Simulation summary

initially clean bixbyite In2O3(111) after adsorption of 1.7 HCl/nm², surface unit cell of 1.78 nm²
functional: rev-vdW-DF2//r²SCAN+rVV10
shift of the vacuum level from the unmodified surface, relative to the potential deep in the slab: -0.07 eV